* BaCaSi4 in P6/mmm: OFR2 (remark: doubtful: it includes the strain energy of another functional's geometry) enthalpy of formation -0.36 eV/atom
* MgAgCl<sub>3</sub> in R-3: vdW-DF-cx (remark: doubtful: it includes the strain energy of another functional's geometry) enthalpy of formation -1.49 eV/atom